Calculated properties

TM run on Sc2AlSi2 in P4/mbm finished: density of states within about 0.2 eV of the Fermi level = 0.320 states/eV per atom
HSE06 run on cubic Y2FeGa6 in Fm-3m, #225, (111) surface plane, 19.8 Å thick film finished: density of states within about 0.2 eV of the Fermi level = 0.242 states/eV per atom, spin polarisation near the Fermi level = 0.19 %, largest spin moment on one atom = 2.818 μB
PBEsol run on monoclinic Pd2AuCu2 in C2/m, #12, (001) surface plane, 4.3 Å thick film finished: density of states within about 0.2 eV of the Fermi level = 0.673 states/eV per atom
rev-vdW-DF2 run on monoclinic Hf2S3Te in Pm, #6, two-dimensional crystal, 1 monolayer finished: density of states within about 0.2 eV of the Fermi level = 0.113 states/eV per atom
r2SCAN run on tetragonal TiNb2Ge2 in P4/mbm, #127, (100) surface plane, 6.7 Å thick film finished: density of states within about 0.2 eV of the Fermi level = 1.015 states/eV per atom
LDA run on SnTaVS6 in Cm, sheet, 1 layer finished: density of states within about 0.2 eV of the Fermi level = 0.497 states/eV per atom, spin polarisation near the Fermi level = 48.69 %, largest spin moment on one atom = 1.296 μB
HSE12 run on Ag2Cu3, (101) thin film, ~8 Å thick finished: density of states within about 0.2 eV of the Fermi level = 0.250 states/eV per atom
r2SCAN+D3(BJ)-ATM run on tetragonal Pt5Cu4 in I4/mmm, #139, (110) surface plane, 11.4 Å thick film finished: density of states within about 0.2 eV of the Fermi level = 0.886 states/eV per atom
BEEF-vdW run on rhombohedral SrNbO3 in R-3c, #167, (11-20) surface plane, 11.4 Å thick film finished: density of states within about 0.2 eV of the Fermi level = 0.394 states/eV per atom
HSE06 run on monoclinic TaMo10 in C2/m, #12, (100) surface plane, 11.2 Å thick film finished: density of states within about 0.2 eV of the Fermi level = 0.535 states/eV per atom
BLYP run on Fe2Pd3Ni, (100) thin film, approximately 12 Å in thickness, {112}-oriented in the parent tetragonal frame, manganese in place of the outermost iron finished: density of states within about 0.2 eV of the Fermi level = 0.787 states/eV per atom, spin polarisation near the Fermi level = -59.05 %, largest spin moment on one atom = 4.029 μB
HSE06 run on LaPd4Sn6, (001) thin film, thickness ≈ 10 Å, indices referred to the ordered cell (remark: doubtful) finished: density of states within about 0.2 eV of the Fermi level = 0.282 states/eV per atom